Computed values

2L-ZrSe2 (antiparallel, AbC AcB → AbC BaC sliding), at +2% biaxial strain, sites lettered from the bottom, anions in capitals
functional: r2SCAN+rVV10
remark: not checked against measurements
shear domain wall energy γDW from the Frenkel-Kontorova model: 0.628 eV/nm
Frenkel-Kontorova tensile soliton energy: 0.964 eV/nm
tensile domain wall width (Frenkel-Kontorova model): 6.89 nm

2L-PtS2 (antiparallel, AbC AcB → AbC BaC sliding), under a vertical pressure of 1 GPa, sites lettered from the bottom, anions in capitals
functional: LDA
remark: not checked against measurements
shear domain wall energy γDW from the Frenkel-Kontorova model: 1.167 eV/nm
Frenkel-Kontorova tensile soliton energy: 1.941 eV/nm
tensile domain wall width (Frenkel-Kontorova model): 3.97 nm

an antiparallel bilayer of SnSe2 sliding from AbC AcB to AbC BaC stacking, under a vertical pressure of 2 GPa, sites lettered from the bottom, anions in capitals
functional: rev-vdW-DF2
remark: not checked against measurements; sensitive to the choice of valence shells
shear domain wall energy γDW from the Frenkel-Kontorova model: 1.095 eV/nm
Frenkel-Kontorova tensile soliton energy: 1.773 eV/nm
tensile domain wall width (Frenkel-Kontorova model): 3.48 nm

sliding vdW homobilayer of InSe (0° twist, initial stacking AbbA BccB, final stacking AbbA CaaC), under a vertical pressure of 4 GPa, sites lettered from the bottom, anions in capitals
functional: rev-vdW-DF2
remark: not checked against measurements; sensitive to the choice of valence shells
shear domain wall energy γDW from the Frenkel-Kontorova model: 1.129 eV/nm
Frenkel-Kontorova tensile soliton energy: 1.865 eV/nm
tensile domain wall width (Frenkel-Kontorova model): 3.03 nm

α-In2Se3 bilayer whose upper layer (4-fold side down) shifts laterally from BcCaB to CaAbC over an AcBbA lower layer (4-fold side up), sites lettered from the bottom, anions in capitals
functional: LDA
remark: not checked against measurements; a layer's own planes slip at some shifts, so it may keep its form only by symmetry
shear domain wall energy γDW from the Frenkel-Kontorova model: 0.669 eV/nm
Frenkel-Kontorova tensile soliton energy: 1.244 eV/nm
tensile domain wall width (Frenkel-Kontorova model): 6.15 nm

stack of two identically oriented MoS2 monolayers gliding from the AbA BcB to the AbA CaC arrangement, at +4% biaxial strain, sites lettered from the bottom, anions in capitals
functional: LDA
remark: not checked against measurements
shear domain wall energy γDW from the Frenkel-Kontorova model: 1.017 eV/nm
Frenkel-Kontorova tensile soliton energy: 1.654 eV/nm
tensile domain wall width (Frenkel-Kontorova model): 4.90 nm

a parallel bilayer of WS2 sliding from AbA BcB to AbA CaC stacking, at -4% biaxial strain, sites lettered from the bottom, anions in capitals
functional: optB86b-vdW
remark: not checked against measurements; sensitive to the choice of valence shells
shear domain wall energy γDW from the Frenkel-Kontorova model: 1.036 eV/nm
Frenkel-Kontorova tensile soliton energy: 1.638 eV/nm
tensile domain wall width (Frenkel-Kontorova model): 8.03 nm

an antiparallel bilayer of PtSe2 sliding from AbC AcB to AbC BaC stacking, at -2% biaxial strain, sites lettered from the bottom, anions in capitals
functional: rev-vdW-DF2
remark: not checked against measurements; sensitive to the choice of valence shells
shear domain wall energy γDW from the Frenkel-Kontorova model: 0.855 eV/nm
Frenkel-Kontorova tensile soliton energy: 1.466 eV/nm
tensile domain wall width (Frenkel-Kontorova model): 4.69 nm

a parallel bilayer of MoSe2 sliding from AbA BcB to AbA CaC stacking, at +1% biaxial strain, sites lettered from the bottom, anions in capitals
functional: LDA
remark: not checked against measurements
shear domain wall energy γDW from the Frenkel-Kontorova model: 1.035 eV/nm
Frenkel-Kontorova tensile soliton energy: 1.651 eV/nm
tensile domain wall width (Frenkel-Kontorova model): 5.27 nm

bilayer of α-In2Se3-type In2S3 (fourfold side down) on α-In2Se3-type In2S3 (fourfold side up) sliding from AcBbA BcCaB to AcBbA CaAbC stacking, sites lettered from the bottom, anions in capitals
functional: rev-vdW-DF2
remark: not checked against measurements; a layer's own planes slip at some shifts, so it may keep its form only by symmetry; sensitive to the choice of valence shells
shear domain wall energy γDW from the Frenkel-Kontorova model: 0.703 eV/nm
Frenkel-Kontorova tensile soliton energy: 1.241 eV/nm
tensile domain wall width (Frenkel-Kontorova model): 6.33 nm

stack of two identically oriented WSe2 monolayers gliding from the AbA BcB to the AbA CaC arrangement, at +2% biaxial strain, sites lettered from the bottom, anions in capitals
functional: r2SCAN+rVV10
remark: not checked against measurements
shear domain wall energy γDW from the Frenkel-Kontorova model: 0.876 eV/nm
Frenkel-Kontorova tensile soliton energy: 1.389 eV/nm
tensile domain wall width (Frenkel-Kontorova model): 6.51 nm

parallel-stacked bilayer BN sliding from the Ab Bc to the Ab Ca configuration, under a vertical pressure of 0.5 GPa, sites lettered from the bottom, anions in capitals
functional: optB86b-vdW
remark: not checked against measurements; sensitive to the choice of valence shells
shear domain wall energy γDW from the Frenkel-Kontorova model: 0.772 eV/nm
Frenkel-Kontorova tensile soliton energy: 1.237 eV/nm
tensile domain wall width (Frenkel-Kontorova model): 10.10 nm